Task: estimate the r2SCAN result for Rb2B2SeS5 (P21).
Answer: mean atomic volume 24.5 Å3/atom

Q: What does PBE give for In3P2As (Cm)?
A: The mean atomic volume is 27.3 Å3/atom.